DFT results

We ran r²SCAN on tetragonal Fe$_2$CoZnN in P4/mmm, #123 and found that its ΔH$_f$ is -0.07 eV/atom.
When La3GaBr3 in Pm-3m is calculated with r2SCAN+rVV10, the average Bader charge of La is 1.43 e, the average Bader charge of Ga is -1.77 e and the average Bader charge of Br is -0.84 e.
We ran r²SCAN on tetragonal Nb$_6$NiRu in I4/mmm, #139 and found that its abs. cross section per particle volume (small sphere in water, 400–700 nm) is 11 μm²/μm³ and its abs. cross section per particle volume (small sphere in water, 700–1350 nm) is 2.7 μm²/μm³.
We ran r²SCAN on tetragonal CsK$_2$NbO$_4$ in I$\bar{4}$2m, #121 and found that its cell volume per atom is 21.5 Å3/atom.
When monoclinic BiCrSe$_3$ in P2$_1$/m, #11 is calculated with r2SCAN+rVV10, the Curie temperature (Tc) is 157 K, the molecular-field ordering temperature is 344 K, the θ$_{CW}$ is 344 K and the spin-wave bandwidth is 89 meV.
We ran HSE on rhombohedral Cs$_3$Ce$_3$ThSe$_8$ in R$\bar{3}$m, #166 and found that its calculated band-gap energy is 2.94 eV.
When orthorhombic Y$_5$Pt$_6$ in Cmmm, #65 is calculated with r²SCAN, the dip position in the reflection spectrum is 660 nm and the reflectivity at the dip wavelength is 42 %.
When trigonal Y$_6$MgSn$_2$S$_{14}$ in P3, #143 is calculated with r²SCAN, the Y 4d electron count per atom (filled states) is 1.7, the Sn 5s electron count per atom (filled states) is 1.2, the occupied Sn 5s band centre relative to the VBM is -8.31 eV, the Sn 5p electron count per atom (filled states) is 1.9, the S 3p electron count per atom (filled states) is 4.8 and the occupied S 3p band centre relative to the VBM is -2.07 eV.
When tetragonal KSi in I4$_1$/acd, #142 is calculated with r²SCAN, the modulus of elasticity in shear is 11.5 GPa, the Young modulus is 28.7 GPa, the Poisson's ratio is 0.25, the theoretical density is 1.85 g/cc, the bulk modulus −V(∂P/∂V) is 18.8 GPa and the universal anisotropy factor A$_U$ is 0.06.
When filled skutterudite LaOs$_4$Sb$_{12}$ is calculated with r²SCAN, the Im ε$_{inter}$ at ħω = 0.5 eV is 8.2, the Im ε$_{inter}$ at ħω = 0.75 eV is 2.0, the Im ε$_{inter}$ at ħω = 1 eV is 3.0, the Im ε$_{inter}$ at ħω = 1.25 eV is 4.9, the Im ε$_{inter}$ at ħω = 1.5 eV is 18 and the Im ε$_{inter}$ at ħω = 2 eV is 18.
When monoclinic C9H8AgN5O3S2 in P21 is calculated with r2SCAN+rVV10, the cell volume per atom is 10.7 Å3/atom.
We ran r2SCAN + spin-orbit coupling on triclinic C$_6$H$_6$I$_2$N$_2$O in P$\bar{1}$, #2 and found that its hole-band spin splitting is 0.00 meV, its spin-splitting parameter α of the valence band is 0.00 eV Å, its conduction-electron spin splitting is 0.00 meV and its spin-splitting parameter α of the conduction band is 0.00 eV Å.